| crystal | space group | case | functional | remark | result |
|---|---|---|---|---|---|
| amorphous InGaZnO4 with 6.9 OH groups/nm² | - | Cl atom (bonded to B) of intact adsorbed BCl3, adsorbed at a surface density of 0.86 × 10¹⁴ per cm² | PBEsol ΔSCF on r2SCAN+rVV10 geometries | its lab check passed, but had no case like this; one small patch, and a learned potential made the glass; the surface is metastable, as it has a lower form; a bond of the surface opens | core-level Cl 2p3/2 binding energy (from the vacuum level of the adsorbate-free surface, calibrated to one measured line) 204.01 eV |
| Si | - | interstitial nitrogen atom (N_i), charge 0, spin 1/2, about Cs symmetry, nucleus: Si with 4 Si at 2.37 to 2.46 Å, 3.29 Å from the atom with the most spin | DFT-HSE06 | the isotropic part lacks core polarization | principal ²⁹Si hyperfine value (smallest in size) -87.2 MHz; principal ²⁹Si hyperfine value (middle in size) -95.5 MHz; principal ²⁹Si hyperfine value (largest in size) -102 MHz |
| two-atom system of uncharged C and In in free space | - | lowest state identified, spin-unrestricted SCF | scalar-relativistic r2SCAN | - | expectation value of S² (0.15 Å apart) 0.75; expectation value of S² (0.2 Å apart) 0.76; expectation value of S² (0.25 Å apart) 0.76; expectation value of S² (0.3 Å apart) 0.76; expectation value of S² (0.35 Å apart) 0.75; expectation value of S² (0.4 Å apart) 0.75 |
| O interstitial near the amorphous HfO2/amorphous In3GaZn2O8 interface | - | 0.4 Å into the amorphous In3GaZn2O8 from interface 1, bonded to 1 Hf + 1 O + 2 Zn at charge 0, bonded to 2 In + 2 Zn at charge -2 | DFT-HSE06 | one site in one model; a metastable level; the glass itself may hold the carrier; not converged with the cell's size; this method missed its lab check | transition level above valence band of amorphous In3GaZn2O8 (0/-1) 2.00 eV; transition level below conduction band of amorphous In3GaZn2O8 (0/-1) 0.26 eV; transition level above valence band of amorphous HfO2 (0/-1) 2.40 eV; transition level below conduction band of amorphous HfO2 (0/-1) 3.15 eV |
| an extra Ba atom in hydrogenated amorphous silicon carbonitride (SiCN:H) with 39% H | - | mean over cells' lowest sites | PBEsol on r2SCAN geometries | not checked against measurements; the glass is a bond-switching model | transition level above valence band (+2/0) 1.43 eV |
| amorphous indium gallium oxide with an atomic In:Ga ratio of 1:1 | - | Ga atom (bonded to 4 O; 3.64 Å from the defect) at an O vacancy holding one H (charge +1; as H on metal; the missing O was bonded to 1 In and 2 Ga; nearest metals Ga at 1.7 Å, In at 2.2 Å, Ga at 2.8 Å, In at 3.4 Å and Ga at 3.6 Å) | DFT-r2SCAN | not checked against measurements; a learned potential made the glass; includes a lasting rearrangement of the glass; without the cell's charged background, about 0.2 eV higher per unit of positive charge; with the core hole its sign may differ | initial-state Ga 1s binding-energy shift (relative to its element's mean in the defect-free film) 0.09 eV; initial-state Ga 1s binding-energy shift (relative to the same atom without the defect) -0.08 eV |
| Co at the coincidence interface of Cu(111) with Si-terminated 3C-SiC(111) | - | substituting for Cu 1.0 Å from the interface plane, one solute atom per 0.72 nm², matched at 13:9 surface cells, rotated by 13.9°, SiC strained by -1.4% and -1.4% | DFT-r2SCAN | not checked against measurements; an idealized interface, with no sites tried inside the SiC | segregation energy from a substitutional site in bulk Cu (negative if bound) -0.26 eV |
| amorphous In-Ga-Zn-O (In:Ga:Zn = 5:1:3) | - | O atom (neighbours Zn at 1.95 Å (which has 4 O), Zn at 1.96 Å (4 O), Zn at 2.04 Å (5 O), In at 2.32 Å (5 O); 3.3 Å from the defect) at an O vacancy (charge +1; the missing O was bonded to 2 In, 1 Ga and 1 Zn; nearest metals In at 2.1 Å, Zn at 2.3 Å, In at 2.6 Å, In at 3.2 Å and Ga at 3.2 Å) | HSE06 on r2SCAN geometries | a learned potential made the glass; it may ionize in a larger cell; this form is never the stable one in HSE06 | net s spin on the atom (in its PAW sphere) 0.009 electrons; net p spin on the atom (in its PAW sphere) 0.068 electrons |
| 3-hexyne adsorbed on amorphous HfO2 with 6.7 OH per nm² | - | coverage 0.84 per nm², intact | r2SCAN+rVV10 | not checked against measurements; one small patch, and a learned potential made the glass | adsorption energy (negative if bound) -0.98 eV |
| the gas-phase dissociation ZnEt(NEtMe) → ZnEt + NEtMe | - | - | r2SCAN-D4//ωB97X-D3(BJ) | not checked against measurements | bond dissociation energy at 0 K 2.75 eV |
| gas-phase EI fragmentation SCl3 + e⁻ → [SCl2]⁺ + Cl + 2e⁻ | - | - | PBE0-D3(BJ)//ωB97X-D3(BJ) | not checked against measurements | thermochemical threshold energy at 0 K 10.26 eV |
| hexagonal Ru | P63/mmc | Mo impurity on the (0001) surface, (01-19) vicinal, no reconstruction, terraces averaging 10.5 Å in width separated by alternating A- and B-type steps, for the close-packed A-step with a square microfacet, coverage of one Mo per 8.1 Å of step, with respect to Mo replacing a first-layer Ru atom in the middle of the terrace | DFT-PBEsol | not checked against measurements | site energy (in place of a step-edge Ru atom) 0.06 eV; site energy (in place of a top-layer Ru atom at the step's foot) -0.16 eV; site energy (attached to the step as an adatom, with the extra Ru atom at the bulk's energy) 0.26 eV; site energy (as an adatom on the terrace, with the extra Ru atom at the bulk's energy) 1.53 eV |
| gaseous dmap | - | name: 1-dimethylamino-2-propoxyl radical | ωB97M-V//ωB97X-D3(BJ) | - | O 2p share of the orbital emptied by vertical ionization 85 %; H 1s share of the orbital emptied by vertical ionization 7 %; C 2p share of the orbital emptied by vertical ionization 6 %; root-mean-square radius of the orbital emptied by vertical ionization 1.2 Å |
| 0.50 ML O/Mo(110) in the (2×1) phase (3-fold hollow sites) | - | reaction RuO4 → RuO3* + O*, simulation cell cross-section 1.12 nm² | rev-vdW-DF2//r2SCAN+rVV10 | not checked against measurements; other bonds change too | reaction energy (from the separated reactants to the adsorbed products) -6.06 eV |
| B substitutionals on Si sites at the (131) TB in C54 TiSi2 | - | solute loading 1.37 atoms nm⁻², a the shortest axis, c the longest | PBEsol + Landauer transport | the same calculation in r2SCAN missed its lab check on pure metals' clean boundaries; may not be converged | specific resistance added to the clean boundary's -0.050 fΩ m²; specific resistance 1.87 fΩ m²; mean electron reflection probability 53.8 %; Landauer conductance per area 0.2875 ×10¹⁵ S/m² |
| isolated Co atom on unsupported graphene with a tetravacancy centred on one C site, its three neighbours also missing | - | at its adsorption site | r2SCAN+rVV10 | this method missed its lab check | distance from the sheet's mid-plane 0.00 Å |